* InGaZnO4 quenched into the amorphous state at 270 K ps⁻¹, In atom (bonded to 4 O; to 5 O without the defect; 2.45 Å from the defect) at an O vacancy (charge +2; the missing O was bonded to 2 In and 1 Ga; nearest metals Ga at 2.1 Å, In at 2.4 Å, In at 2.8 Å, Ga at 3.5 Å and In at 3.8 Å): r²SCAN (remark: such values missed their lab check, which had only other elements; a learned potential made the glass; includes a lasting rearrangement of the glass; the sign means little, as η is near 1) ¹¹⁵In nuclear quadrupole coupling constant (C_Q) 436 MHz, quadrupolar asymmetry 0.93
* amorphous-phase In2O3, In atom (bonded to 5 O; 3.80 Å from the defect) at interstitial H (charge +1; as a hydroxyl; nearest metals In at 2.7 Å, In at 2.7 Å, In at 2.8 Å, In at 3.1 Å and In at 3.3 Å): HSE06 on r2SCAN geometries (remark: such values missed their lab check, which had only other elements; a learned potential made the glass; includes a lasting rearrangement of the glass) ¹¹⁵In nuclear quadrupole coupling constant (C_Q) -121 MHz